Simulation summary

## a shorted capacitor of polar (Pca21) Hf0.5Zr0.5O2 (001) between Ti-ended TiN(111) electrodes, 8 cation planes thick, ordered alloy, rock-salt TiN strained to fit the film, abrupt single-domain model, polarization counted from cubic fluorite, with 1 O added for each outermost cation at its top interface, polarized away from the top interface, at the interface that the polarization points away from
r²SCAN+rVV10 results
remark: not checked against measurements; the film became distorted at an interface
areal density of contacts between oxygen in the film and titanium in the electrode: 40.4 per nm²
minimum O(film)–Ti(electrode) interatomic distance d_min: 1.90 angstrom
mean separation of film O and electrode Ti atoms in contact across the interface: 2.17 angstrom
areal density of contacts between hafnium in the film and titanium in the electrode: 13.9 per nm²
minimum Hf(film)–Ti(electrode) interatomic distance d_min: 3.11 angstrom
mean separation of film Hf and electrode Ti atoms in contact across the interface: 3.54 angstrom

## fluorinated monoclinic ZrO2(-111), with 18.0 F per nm², etch step *ZrF4 + *O + HF(g) + H2O(g) → *ZrF4-F + *O-H + H2O(g) (HF splitting its H-F bond over ZrF4 and O, with H2O as the proton's relay), at a site with one Zr that starts bonded to O at 1.97, O at 1.99, O at 2.24, F at 2.02, F at 2.07, F at 2.16 and F at 2.36 Å, 1.33 nm² cell
r²SCAN+rVV10 results
remark: not checked against measurements; the surface is metastable, as it has a lower form
E(separated products) − E(separated reactants): 0.36 eV

## free-standing (100) slab of polar orthorhombic (Pca21) HfO2 with 6 cation layers, polar direction c, strained -3% along both in-plane directions, no surface passivation
r²SCAN+rVV10 results
remark: not checked against measurements; the k-mesh can miss a band edge
average bulk-based EA of the two surfaces: 3.32 eV

## initially bare Si(100), with buckled dimers (p(2×2)), after adding 13.5 F per nm², one impact of a neutral 25 eV Ar atom, incident along the normal, on a line that passes 1.99 Å from F 0.9 Å above the top and 1.23 Å from F 0.2 Å below the top, slab at 0 K, depths below the host's highest atom, negative above it
r²SCAN molecular dynamics results
remark: one trajectory, not a mean
rise in potential energy 311.6 fs into the simulation: 12.58 eV

## clean molybdenum (110) surface, reaction MoO2Cl2 → MoO2Cl* + Cl* at a full inhibitor layer of 2,2,6,6-tetramethyl-3,5-heptanedione (enol) (bound by Hthd → C11H19O2* + ½ H2; 1.3 per nm²), less one molecule per cell,, surface cell area 1.54 nm², p = 10 Pa
transition-state theory on r²SCAN+rVV10 results
remark: not checked against measurements; an upper limit; with estimated vibrations
log10 of the site-normalized net reaction rate in s⁻¹ at 250 °C, with competing channels neglected: 4.2
log10 of the site-normalized net reaction rate in s⁻¹ at 400 °C, with competing channels neglected: 4.2
log10 of the site-normalized net reaction rate in s⁻¹ at 550 °C, with competing channels neglected: 4.1

## substitutional Ti on the Pt site in freestanding 1T-PtSe2 monolayer
HSE06 results
remark: such values missed their lab check
transition level ε(1+/0) measured from the VBM: -0.07 eV
transition level ε(1+/0) measured down from the CBM: 2.04 eV
ε(+1/0) − E_vac: -6.20 eV
transition level ε(0/1-) measured from the VBM: 1.68 eV
transition level ε(0/1-) measured down from the CBM: 0.30 eV
ε(0/-1) − E_vac: -4.45 eV

## bare W(110), C atom (bonded to 2 H and 2 C; one of 2 alike) of intact adsorbed BuOH, coverage 0.88 per nm²
RPBE ΔSCF on r²SCAN+rVV10 geometries results
remark: its lab check passed, but had no case like this
C 1s binding energy (referenced to the Fermi level, calibrated to one measured line): 285.08 eV

## a-SiC:H with 42 at.% H (modeled as Si40C44H60), reaction Si-C + HF → Si-F + H-C of one molecule with one Si-C bond, at one 1.9 Å bond chosen for a low-lying TS, where the attacked Si has 4 C neighbors and the leaving C has 4 Si, at 84°, 104° and 136° to the bond
r²SCAN+rVV10 results
remark: this method missed its lab check on reaction energies; the glass is a bond-switching model
reaction energy relative to the gas-phase molecule and the pristine glass (negative = exothermic): -1.15 eV

## a-SiO2 with an OH site density of 4.1 sites/nm², reaction O-[C2H6ClSi]* + HfCl4 → O-HfCl3* + [C2H6ClSi]Cl at a full inhibitor layer of dichlorodimethylsilane (bound by SiMe2Cl2 + H* → SiC2H6Cl* + HCl; 2.8 per nm²), less one molecule per cell,, cell footprint 1.45 nm²
HSE06-D3(BJ)//r²SCAN+rVV10 results
remark: not checked against measurements; one patch of a glass that a learned potential made; the slab has a lower form
apparent barrier (transition state vs. separated reactants): 1.24 eV
activation barrier from the adsorbed state: 2.27 eV
final-state energy with products adsorbed, relative to reactants at infinite separation: -0.04 eV
ΔE, separated reactants → separated products: -0.13 eV

## clean copper (111) surface, reaction Ru(EtCp)2 → Ru(EtCp)* + EtCp* (Ru(EtCp)2 = bis(ethylcyclopentadienyl)ruthenium) at a full inhibitor layer of 1-hexyne (bound by BuCCH → C6H9* + ½ H2; 6.1 per nm²), surface cell area 1.48 nm², p = 10 Pa
transition-state theory on r²SCAN+rVV10 results
remark: not checked against measurements; a structure isn't fully relaxed; a surface atom is drawn up, over an unknown barrier; from a constrained structure, not a true saddle; its electronic state is in doubt; with estimated vibrations
base-10 logarithm of the Arrhenius A factor for reaction from the adsorbed precursor state in s⁻¹ at 250 °C: 13.9
log10 of the forward rate constant from the adsorbed state (s⁻¹) at 250 °C: -44.4

## amorphous InZnO_x (In/Zn = 1/5), In atom (neighbours O at 2.11, 2.12 and 2.18 Å; nearest metal Zn at 2.85 Å; 1.72 Å from the defect) with the most spin in its sphere at an O vacancy holding one H (charge 0; as H on metal; the missing O was bonded to 1 In and 2 Zn; nearest metals In at 1.7 Å, Zn at 2.2 Å, Zn at 2.5 Å, Zn at 2.6 Å and Zn at 3.1 Å)
HSE06 on r²SCAN geometries results
remark: a learned potential made the glass; this form is never the stable one in HSE06
s-projected atomic spin population (PAW sphere): 0.165 electrons
p-projected spin density integrated over the atomic PAW sphere: 0.101 electrons
on-site d spin population (PAW sphere): 0.003 electrons

## c-boron nitride, interstitial H, charge -1, atom: N with 4 B at 1.51 to 1.98 Å, 3.2 Å from the defect
r²SCAN ΔSCF results
remark: such values missed their lab check
N 1s binding energy shift with respect to the pristine bulk: -2.07 eV
initial-state N 1s binding-energy shift with respect to the pristine crystal: -1.94 eV
screening contribution to the N 1s binding-energy shift with respect to the pristine crystal: -0.13 eV

## gaseous AlH2(vinyl)⁺, doublet, cation of: dihydrido(vinyl)aluminium
ωB97X-D3(BJ) results
center–ligand internuclear distance R(Al–H): 1.558 angstrom
center–ligand internuclear distance R(Al–C): 2.116 angstrom
smallest C–Al–H valence angle: 107 °
largest C–Al–H bond angle: 110 °
H–Al–H valence angle: 143 °

## germanium, substitutional As atom, charge state +1, free-carrier scattering neglected
PBEsol (partly with r²SCAN force constants) + T-matrix and Boltzmann transport results
remark: the same calculation in r2SCAN missed its lab check on dopants that give free carriers; the host's gap nearly or wholly closes in this functional
defect concentration for a 10% reduction in lattice thermal conductivity at 300 K: 3.3e+20 cm^-3

## amorphous InZnO_x (In/Zn = 2/1), In atom (neighbours O at 2.11, 2.14, 2.20, 2.21, 2.22 and 2.28 Å; nearest metal In at 3.17 Å), quenched structure 2, no defects
HSE06 ΔSCF on r²SCAN geometries results
remark: not checked against measurements; a learned potential made the glass
E_B(In 3d) − ⟨E_B(In 3d, defect-free film)⟩: 0.05 eV

## aluminum nitride, pair made of interstitial H and a Ga atom occupying an Al lattice site, defect charge of +1
r²SCAN results
remark: such values missed their lab check, which had only other elements
average change in aluminum 2p binding energy from its perfect-crystal value for 2 atoms 2.5 Å from the defect center (initial-state approximation): 0.38 eV
initial-state ΔBE(Al 2p) vs. defect-free crystal (single atom at r = 2.8 Å from defect center): 0.95 eV
average change in aluminum 2p binding energy from its perfect-crystal value for 4 atoms 4.0 Å from the defect center (initial-state approximation): 0.27 eV
initial-state ΔBE(Al 2p) vs. defect-free crystal (single atom at r = 4.5 Å from defect center): 0.65 eV
initial-state ΔBE(Al 2p) vs. defect-free crystal (single atom at r = 5.0 Å from defect center): 0.64 eV
initial-state ΔBE(Al 2p) vs. defect-free crystal (single atom at r = 5.1 Å from defect center): 0.63 eV

## am-InGaZnO4, O atom (neighbours Ga at 1.82 Å (which has 3 O), Ga at 1.85 Å (4 O), Zn at 1.97 Å (4 O); 2.85 Å from the defect) at an O vacancy (charge +1; the missing O was bonded to 1 In, 1 Ga and 1 Zn; nearest metals Ga at 1.7 Å, Zn at 2.1 Å, In at 2.4 Å, Zn at 3.0 Å and Ga at 3.5 Å)
r²SCAN results
remark: not checked against measurements; a learned potential made the glass; this form is never the stable one in HSE06
¹⁷O isotropic hyperfine coupling constant: -39.8 MHz
¹⁷O hyperfine coupling A_xx (smallest-magnitude principal value): -29.7 MHz
intermediate-magnitude principal value of the ¹⁷O hyperfine tensor: -30.0 MHz
¹⁷O hyperfine principal value (largest in magnitude): -59.6 MHz

## breakup of free Lu(OH)2⁺ into the OH⁺ fragment ion and its neutral partner Lu(OH)
ωB97M-V//ωB97X-D3(BJ) results
remark: not checked against measurements
dissociation energy at 0 K: 11.31 eV

## Sc in place of one Ir atom 4.4 Å below the Ir(111) surface
RPBE on rescaled rev-vdW-DF2 geometries results
remark: the same calculation in rev-vdW-DF2 missed its lab check on pure metals
reaction energy ΔE for host + Sc(s) → Sc-substituted host + Ir(s): -1.91 eV

## gas-phase dissociative electron attachment e⁻ + MoCp(OMe) → MoCp⁻ + OCH3
PBE0-D3(BJ)//ωB97X-D3(BJ) results
remark: not checked against measurements
thermochemical onset at 0 K: 3.76 eV

## gaseous ReO, name: rhenium monoxide
r²SCAN-D4//ωB97X-D3(BJ) results
remark: a ground state's spin is unsure; lacks the spin-orbit correction
vertical ionization energy: 8.22 eV

## molybdenum disilicide (No. 139), randomly placed interstitial O atoms, concentration of 3.2 per 100 host sites, no thermal vibrations, isotropic average
PBEsol + Kubo-Greenwood results
remark: not checked against measurements; over 15% unsure, as the sampled cells differ; the extrapolation to zero broadening is over 20% unsure; the cells have too few levels near the Fermi level for a sure extrapolation; the host has few or slow carriers, so it may be off severalfold
electrical resistivity in the T → 0 limit: 169 μΩ cm
ratio of residual resistivity ρ_0 to defect content: 53 μΩ cm per % of sites

## gas-phase dissociation InMe2(OAc) → InMe(OAc) + CH3
B2GP-PLYP-D3(BJ)//ωB97X-D3(BJ) results
remark: not checked against measurements
BDE at 0 K: 2.72 eV

## TiF4 adsorbed on a bare TiN(100) slab, molecular adsorption, coverage 0.86 nm⁻²
r²SCAN+rVV10 results
shortest bond from adsorbate F to surface Ti: 2.11 angstrom
shortest bond from adsorbate Ti to surface N: 1.88 angstrom
largest change in d(Ti–F) from the free to the adsorbed molecule: 0.188 angstrom